[vdW-DF2] Ca2Pd2Ag (#12), substitutional cadmium on the silver site (Cd_Ag), 1 in 6 (remark: doubtful: it includes the strain energy of another functional's geometry): substitution energy = -0.23 eV
[mBEEF] Y2BiO2 (#139), substitutional rhenium on the yttrium site (Re_Y), 1 in 10 (remark: doubtful: it includes the strain energy of another functional's geometry): substitution energy = 9.58 eV
[PBEsol] Zn3SSe2 (Cm), As substituting for Se (site 1 of 4), 1 in 12: substitution energy = 2.05 eV
[r2SCAN+SOC] D022 TiAl3 (I4/mmm), Mo substituting for Al (site 2 of 2), 1 in 27 (remark: doubtful: it includes the strain energy of another functional's geometry): substitution energy = 1.35 eV
[PET-OMAD-S (machine-learned potential)] Cu3AsS4 (Pmn21), I substituting for S (site 2 of 3), 1 in 16: substitution energy = 0.75 eV
[PBEsol+D3(BJ)] In2Ga3P2As3 (#8), substitutional zinc on the indium site (Zn_In) (next to 3 As and 1 P), 1 in 6 (remark: doubtful: it includes the strain energy of another functional's geometry): substitution energy = 0.36 eV
[SevenNet-l3i5 (machine-learned potential)] ZrTi2InB (#10), substitutional hafnium on the zirconium site (Hf_Zr), 1 in 6: substitution energy = 0.06 eV
[r2SCAN+D3(BJ)-ATM] delafossite CuAlO2 (#166), substitutional arsenic on the oxygen site (As_O), 1 in 14: substitution energy = 8.99 eV